| Formula | Theory | Remark | Result |
|---|---|---|---|
| Pm-3m MgAg(111)/P6/mmm FeSn(0001) | r2SCAN+rVV10 | - | ideal work of separation 2.20 J m-2; shortest film–substrate distance 2.66 Å; contact potential difference Φ(MgAg) − Φ(FeSn) -0.92 eV |
| interface between ScNiSi and Si(100) | r2SCAN with HSE06 band edges | this method failed its lab check | φBn 0.17 eV; φBp 0.95 eV |
| Bi2Te2S/PtSeS bilayer | r2SCAN+rVV10 | - | interlayer binding energy per unit area 14.83 meV/Å²; d_int 3.453 Å; interfacial dipole -0.198 eV |
| La5Si3 on Si(001), with segregated Mg | r2SCAN with HSE06 band edges | this method failed its lab check | φBn 0.15 eV; φBp 0.96 eV |
| GeBi2Te4/In2Se3-tet bilayer | r2SCAN+rVV10 | - | interlayer binding energy per unit area 13.00 meV/Å²; d_int 3.593 Å; interfacial dipole 0.00 eV |
| R-3m Pt3Te4(0001)/Pmn21 Cu2CdSiS4(110) | r2SCAN+rVV10 | this method failed a lab check: work of separation | ideal work of separation 0.32 J m-2 |
| amorphous Si0.8Nd0.2O1.9 on GaN | DFT (r2SCAN) | a learned potential made the glass | insulator mass density ρ 3.205 g/cm3; electronic contribution to the insulator's dielectric constant 2.497 |
| Ag(001) bonded to bismite-type Bi2O3(010) | r2SCAN+rVV10 with HSE06 band edges | - | φBn 1.22 eV |
| CoAl(110) bonded to rhombohedral trifluoride-type AlF3(11−20) | r2SCAN+rVV10 with HSE06 band edges | - | φBn 2.79 eV |
| R-3 YI3(0001) covered by F-43m GaP(111)B | r2SCAN+rVV10 with HSE06 band edges | - | valence band offset of GaP with respect to YI3 2.45 eV; conduction band offset of GaP with respect to YI3 1.28 eV |
| interface between ScNi and F-terminated diamond(111) | DFT (r2SCAN) | - | interfacial energy γ -4.75 J m-2 |
| P63/mmc Ti3AlC2(0001)/P-3m1 CaMg2Bi2(0001) | r2SCAN+rVV10 | - | shortest film–substrate distance 2.87 Å; interfacial dipole 2.07 eV |